At the DFT-HSE06 level, Rb2NaAuO (space group P4/mmm) shows an enthalpy of formation of -0.69 eV/atom.
At the DFT-r2SCAN level, Mg2Ni3As (space group R-3m) shows an enthalpy of formation of -0.37 eV/atom.
According to PET-OMat-S (machine-learned potential), CaAu2 (space group Imma) has an enthalpy of formation of -0.73 eV/atom.
According to PET-MAD-S 1.6 (machine-learned potential), monoclinic GaAuMgSe$_{3}$ (space group Cm) has an enthalpy of formation of -0.72 eV/atom.
At the WC level, tetragonal ZnZr$_{2}$Mg (space group P4mm) shows an enthalpy of formation of -0.12 eV/atom.
According to DFT-PBEsol, hexagonal YSF (space group P6$_{3}$mc) has an enthalpy of formation of -2.96 eV/atom.
According to optB88-vdW, monoclinic BAl$_{3}$P$_{3}$As (space group Pm) has an enthalpy of formation of -0.43 eV/atom.
At the AM05 level, monoclinic SnAu$_{5}$ (space group C2) (remark: doubtful: it includes the strain energy of another functional's geometry) shows an enthalpy of formation of -0.06 eV/atom. As measured, SnAu5 (ζ′, hcp, R32) has a formation enthalpy of -34.8 kJ/mol.
According to DFT-r2SCAN, monoclinic NaAsH$_{2}$ (space group Cm) has an enthalpy of formation of -0.19 eV/atom.
According to MACE-MPA-0 (machine-learned potential), hexagonal Sn$_{4}$GaZnRu$_{6}$ (space group P6/mmm) has an enthalpy of formation of 0.11 eV/atom.
At the PET-MAD-S 1.6+D3(BJ) (machine-learned potential) level, monoclinic SnAl$_{2}$ZnN$_{4}$ (space group Pm) shows an enthalpy of formation of -0.87 eV/atom.
At the DFT-HSE06 level, hexagonal Ga$_{2}$Sb (space group P6$_{3}$/mmc) shows an enthalpy of formation of 0.07 eV/atom.
At the DFT (LDA) level, Y2HfIn2 (space group Immm) (remark: doubtful: it includes the strain energy of another functional's geometry) shows an enthalpy of formation of -0.26 eV/atom.
According to DFT (LDA), trigonal InNi$_{2}$CoSb (space group P3m1) has an enthalpy of formation of -0.09 eV/atom.
According to DFT-r2SCAN, BaPtSb (space group P-6m2) has an enthalpy of formation of -1.09 eV/atom.
At the DFT-r2SCAN level, orthorhombic PtPdNa$_{2}$P$_{2}$S$_{8}$ (space group Fmmm) shows an enthalpy of formation of -0.69 eV/atom.